Calculated properties

crystal, symmetry, method, calculated minimum direct band gap [eV]
NaSnP, "R3m, No. 160", r²SCAN+rVV10, 1.77
cotunnite-type calcium hydride, -, r2SCAN, 4.22
YH2Se2Br, "P21/m, No. 11", HSE06, 2.51
In3P2SI, Pmn21, HSE06, 1.04
Tl2BaS2, "R-3m, No. 166", HSE06, 2.27
MgCuAs, F-43m, HSE06, 0.14
ZrTaN3, "C2/m, No. 12", HSE06, 1.29
Rb2LiTeI, "P4/nmm, No. 129", r2SCAN, 2.72